formula	symmetry	system	functional	remark	result
clean W(110)	-	O atom (bonded to C, and to 2 W of the surface) of intact adsorbed acetic acid, θ = 0.88 nm⁻²	r2SCAN ΔSCF on r2SCAN+rVV10 geometries	its lab check passed, but had no case like this; at best metastable, as a reacted form is lower	core-level O 1s binding energy (from the Fermi level, calibrated to one measured line) 531.56 eV
α-cristobalite SiO$_2$(101) slab with 4.9 single Si–OH groups per square nanometer of surface	-	reaction O-SiH2I* + NH2 → O-SiHI* + NH3 (hydrogen abstraction by a radical; following O-H* + SiH2I2 → O-SiH2I* + HI; the grafted Si is bonded to one O of the surface), simulation box cross-sectional area: 1.63 nm2	r2SCAN+rVV10	charges from the smooth valence density	Bader charge of the reacting Si atom at the transition state 2.59 e; Bader charge of the reacting H atom at the transition state -0.45 e; Bader charge of the reacting N atom at the transition state -0.97 e
gaseous IrOBr4	-	name: tetrabromooxoiridium	ωB97X-D3(BJ)	-	zero-point energy 0.188 eV; lowest harmonic wavenumber 52 cm-1; highest harmonic wavenumber 1024 cm-1
aqueous conversion of [Al(C2H5O7P2)(H2O)4] (octahedral, singlet, ligand bound by 2 phosphoryl O, protonated at alcohol O and phosphoryl O) to [Al(C2H6O7P2)(OH)(H2O)3] (octahedral, singlet, ligand bound by 2 phosphoryl O, protonated at alcohol O and phosphoryl O ×2)	-	balanced by liquid water; ligand, in any protonation state: 1-hydroxyethane-1,1-diphosphonate	ωB97M-V/SMD//B3LYP-D4 with no outer waters	not checked against measurements	standard Gibbs energy change at 25 °C 5.1 kJ/mol
the gas-phase reaction RhCp(CO)(OH2) → RhCp(OH2) + CO	-	-	ωB97M-V//PBE0-D3(BJ)	not checked against measurements; unsure, as CCSD(T) disagrees	bond dissociation enthalpy at 298 K 185.5 kJ/mol; Gibbs energy of reaction at 298 K and 1 bar 133 kJ/mol; Gibbs energy of reaction at 500 K and 1 bar 97 kJ/mol; Gibbs energy of reaction at 700 K and 1 bar 62 kJ/mol
amorphous In-Ga oxide (In:Ga = 2:1)	-	O atom (bonded to 3 In and 1 Ga; 3.59 Å from the defect) at interstitial H (charge +1; as a hydroxyl; nearest metals In at 2.6 Å, In at 2.6 Å, In at 2.9 Å, In at 3.2 Å and Ga at 3.4 Å)	LAK on r2SCAN geometries	such values missed their lab check; a learned potential made the glass	quadrupole coupling C_Q of ¹⁷O -1.86 MHz
polar orthorhombic Hf$_{0.5}$Zr$_{0.5}$O$_2$ (space group 29) with cation-site Sr at 6.25% and compensating O vacancies on 3.12% of the O sublattice	-	(111) film with ε$_{xx}$ = ε$_{yy}$ = +2% in the film plane, one quasirandom Hf$_{15}$Zr$_{15}$Sr$_2$O$_{62}$ supercell, monodomain, index 1 for the long axis, index 3 for the polarization direction relative to fluorite	DFT-r2SCAN	not checked against measurements; the polar phase is strongly distorted	piezoelectric constant e33 -1.67 C/m²; piezoelectric constant e31 -2.22 C/m²; piezoelectric constant e32 -2.27 C/m²; piezoelectric constant e15 -0.46 C/m²; piezoelectric constant e24 0.48 C/m²
fragmentation of adsorbed Al(CH$_3$O)(CH$_3$)$_2$ into Al(CH$_3$O)(CH$_3$) and CH$_3$ adspecies on Al-terminated Al$_3$Ta(110)	-	-	harmonic transition-state theory on rev-vdW-DF2	this method missed its lab check on barriers; only an estimate, as no saddle converged	log10 of the forward rate constant in s⁻¹ (200 °C) 12.0; log10 of the forward rate constant in s⁻¹ (300 °C) 12.2; log10 of the forward rate constant in s⁻¹ (400 °C) 12.4; log10 of the backward rate constant in s⁻¹ (300 °C, per site at unit coverages) 12.7; log10 of the reaction probability per collision from the gas (300 °C) 0.0
atomic F adsorbed on bare α-Al2O3(1-102)	-	coverage 0.82 per nm²	r2SCAN+rVV10	not checked against measurements; the gap nearly closes, so it's sensitive to the cell and method	adsorption energy (negative if bound) -2.92 eV; adsorption energy (against half a free F2 molecule) -2.06 eV
polar orthorhombic HfO$_2$ (space group 29) with cation-site Sr at 3.12% and compensating O vacancies on 1.56% of the O sublattice	-	ε = -3% (biaxial), (001) film, Hf$_{31}$SrO$_{63}$ SQS supercell, uniform P reversal along the tetragonal-mediated path	DFT-r2SCAN	the same calculation in r2SCAN+rVV10 missed its lab check; real films switch at far lower fields	intrinsic coercive field from the path's steepest slope (forward) 21.8 MV/cm; intrinsic coercive field from the path's steepest slope (backward) 12.3 MV/cm
amorphous 2:1:3 indium-gallium-zinc oxide	-	O atom (bonded to 1 In and 3 Zn; 2.98 Å from the defect) at interstitial H (charge -1; as a hydroxyl; nearest metals Zn at 2.4 Å, Zn at 2.6 Å, In at 2.7 Å, In at 2.7 Å and Zn at 2.8 Å)	LAK on r2SCAN geometries	such values missed their lab check; a learned potential made the glass; it may ionize in a larger cell; metals trap two of the electrons, and in HSE06 such forms are almost never as stable as charge +1; includes a lasting rearrangement of the glass	quadrupole coupling C_Q of ¹⁷O 2.66 MHz
Br$_2$ adsorbed at the bare (110) facet of RuAl	-	coverage 1.00 per nm², reacted: split into 2 × Br (on Ru), 1 Br-Br bond opened	rev-vdW-DF2	the same calculation in r2SCAN+rVV10 missed its lab check	reactive adsorption energy from the gas (negative if exothermic) -4.45 eV
the gas-phase reaction SiCl3OCH(CH2N(CH3)2)(CH3) → CH3N(CH3)CH2C(CH3)O + SiHCl3	-	-	optB88-vdW//PBE0-D3(BJ)	not checked against measurements	reaction enthalpy at 298 K 163.0 kJ/mol
monoclinic gallium oxide	-	vacancy–Si defect pair ($\mathrm{V_{Ga}}$–$\mathrm{Si_{Ga}}$), charge -1, spin 1/2, on the Ga site with 4 O at a mean 1.84 Å and the Ga site with 4 O at a mean 1.84 Å, about Cs symmetry, nucleus: O with 3 Ga at 2.01 to 2.07 Å, with the most spin	PBEsol on HSE06 geometries	this charge is never the stable one	isotropic ¹⁷O hyperfine coupling a -24.2 MHz; axial ¹⁷O hyperfine coupling b (A∥ = a + 2b) -88.3 MHz; quadrupole coupling eQVzz/h of ¹⁷O -8.02 MHz; net spin on the atom (in its Voronoi cell) 0.599 electrons
diffusion of the interstitial C along the Σ3 (111)[1-10] symmetric tilt grain boundary in CsCl-type RhAl	-	-	RPBE	not checked against measurements	migration barrier (along [1-10]) 0.78 eV; migration barrier (along [11-2]) 0.78 eV; migration barrier in the easiest direction minus the bulk's 0.31 eV; migration barrier in the easiest direction minus the bulk's, plus the segregation energy -1.58 eV
β-Si3N4(0001) with 6.0 NH2 and 6.0 NH per nm²	-	reaction N-H* + HfI4 → N-HfI3* + HI (first ligand exchange), 1.50 nm² cell	r2SCAN+rVV10	-	zero-point correction to the transition-state energy (relative to the separated reactants) 0.00 eV; zero-point correction to the reaction energy (from the separated reactants to the separated products) -0.19 eV
the gas-phase ion-pair formation e⁻ + SiCl2(C2H4) → SiCl(C2H4)⁺ (rearranged) + Cl⁻ + e⁻	-	-	ωB97M-V//ωB97X-D3(BJ)	not checked against measurements	thermochemical threshold energy at 0 K 8.05 eV
Hdmpd adsorbed on Ru(10-11)	-	Hdmpd: 2,4-dimethyl-1,3-pentadiene	r2SCAN+rVV10//rev-vdW-DF2	the same calculation in rev-vdW-DF2 missed its lab check on binding energies	harmonic free energy of adsorption at 10 Pa (200 °C) -1.77 eV; harmonic free energy of adsorption at 10 Pa (300 °C) -1.46 eV; harmonic free energy of adsorption at 10 Pa (400 °C) -1.16 eV
amorphous In-Ga-Zn oxide (In:Ga:Zn = 3:2:1)	-	O atom (of those within 4 Å) whose 1s level changes most at an O vacancy holding one H (charge -1; with two electrons trapped on metals)	LAK ΔSCF on r2SCAN geometries	not checked against measurements; a learned potential made the glass; without the cell's charged background, about 0.2 eV higher per unit of positive charge; most sites may ionize in a larger cell; some sites include a lasting rearrangement of the glass; most sites are probably less stable than at charge +1	core-level O 1s binding-energy shift (relative to its element's mean in the defect-free film, mean over 6 sites) -0.46 eV; core-level O 1s binding-energy shift (relative to its element's mean in the defect-free film, lowest of 6 sites) -0.79 eV; core-level O 1s binding-energy shift (relative to its element's mean in the defect-free film, highest of 6 sites) 0.15 eV
amorphous-phase In$_2$O$_3$	-	O atom (bonded to 4 In at 2.20 to 2.30 Å), undefected host, quenched structure no. 3	DFT-r2SCAN	such values missed their lab check; a learned potential made the glass	quadrupole coupling C_Q of ¹⁷O 3.47 MHz; field-gradient asymmetry η 0.31
the reaction SiI3* → SiI2* + I* on Mo(321)	-	-	RPBE//rev-vdW-DF2	a reactant or product has no intact minimum; further bonds break past the saddle	activation barrier from the adsorbed reactant 0.04 eV
bulk SiGe (F-43m) in which P substitutes for 6.25% of the Si (N_P = 1.5×10²¹ cm⁻³)	-	ordered alloy, periodically repeated neutral dopants, lattice constants fixed at the undoped r2SCAN values, no SOC	DFT-r2SCAN	the same calculation in HSE06 missed its lab check	optical effective mass (undoped host with as many electrons in rigid bands) 0.393 m_e; unscreened plasma energy (undoped host with as many electrons in rigid bands) 2.27 eV
reaction Si2* → 2 Si* on Si-terminated Mo3Si(110)	-	-	rev-vdW-DF2	not checked against measurements	reaction energy (each species adsorbed separately) 0.02 eV
amorphous InGaZnO4 of low density (5.53 g/cm³)	-	O atom (bonded to 1 In, 1 Ga and 2 Zn; 3.32 Å from the defect) at interstitial H (charge +1; as a hydroxyl; nearest metals Ga at 2.4 Å, Ga at 2.5 Å, In at 2.7 Å, Ga at 2.8 Å and In at 3.5 Å)	DFT-r2SCAN	such values missed their lab check; a learned potential made the glass	quadrupole coupling C_Q of ¹⁷O -3.21 MHz; field-gradient asymmetry η 0.75
HfZrO4	Pc	interstitial Ag, an ordered alloy, in the lowest form on its migration path	DFT-PBEsol	a rival form or path lies close; not checked against measurements	lowest principal value of the elastic dipole (positive if it expands the crystal) (charge +1, Fermi level at the valence band top) 16.4 eV; middle principal value of the elastic dipole (positive if it expands the crystal) (charge +1, Fermi level at the valence band top) 21.4 eV; highest principal value of the elastic dipole (positive if it expands the crystal) (charge +1, Fermi level at the valence band top) 26.4 eV
antipolar orthorhombic (Pbca) ZrO$_2$ with Ca on 3.12% of cation sites, compensating vacancies on 1.56% and uncompensated vacancies on 1.56% of O sites	-	no applied stress, one SQS realization with cell contents Zr$_{31}$CaO$_{62}$	HSE06 on r2SCAN+rVV10 geometries	not checked against measurements	energy relative to the polar Pca21 phase -5.1 meV per formula unit
pair of neutral Li and Lu atoms in vacuum	-	lowest-energy state found, with respect to the isolated atoms	scalar-relativistic CCSD(T)	not checked against measurements	interaction energy (0.4 Å apart) 669.1 eV; interaction energy (0.45 Å apart) 479.6 eV; interaction energy (0.5 Å apart) 350.0 eV; interaction energy (0.6 Å apart) 197.3 eV; interaction energy (0.7 Å apart) 119.6 eV; interaction energy (0.8 Å apart) 76.26 eV
single CuInP$_2$S$_6$-type layer of CuInP$_2$S$_6$	-	relaxed from a polar start, dipole pointing up	DFT (LDA)	not checked against measurements; another form is lower than the polar one	lattice constant 5.986 Å; thickness between its outer atomic planes 3.32 Å; out-of-plane 2D polarization (positive upward) 3.520 pC/m; electrostatic potential step (vacuum above minus below) 0.397 V
Ir(111) with adsorbed CCO	-	-	rev-vdW-DF2	-	net Bader charge on the adsorbate -0.31 e; work function change on adsorption (one adsorbate per 1.03 nm²) -0.15 eV; highest harmonic wavenumber of the adsorbate 2099 cm-1
gallium nitride (GaN)	-	Mo substitutional on Ga, total magnetization (μB): 0 for q = +3, 1 for q = +2	DFT-HSE06	-	transition level above valence band (+3/+2) 0.85 eV; transition level below conduction band (+3/+2) 2.36 eV
OH⁻-mediated Ge–O bond scission in the GeO$_2$ model cluster Ge(OH)$_2$F-OGe(OH)$_3$ in water	-	3 additional explicit H₂O, etchant at 1 mol L⁻¹, associative reaction path	LC-ωPBE-D3(BJ)/SMD//B3LYP-D4	this method missed its lab check; the change with temperature is unreliable	log10 of the Eyring rate per bond in s⁻¹ (80 °C, 1 mol/L of etchant) 4.1
Si dangling orbital (•Si≡Ge2O) in the near-interface region of HfO$_2$/SiO$_2$ on (001)-oriented Si$_{0.75}$Ge$_{0.25}$ strained to the Si lattice	-	0.4 Å into the Si0.75Ge0.25 from interface 4, the lower (001) face of Si0.75Ge0.25 against SiO2, total charge 0, reaction: Si• + H2O → Si-OH + H	r2SCAN + transition-state theory with a kT/h prefactor	one path at one site in one model; the released atom ends up bonded, not free; not checked against measurements	log10 of the zero-point-corrected forward rate per second (at 125 °C) -6.7; log10 of the zero-point-corrected forward rate per second (at 400 °C) 1.6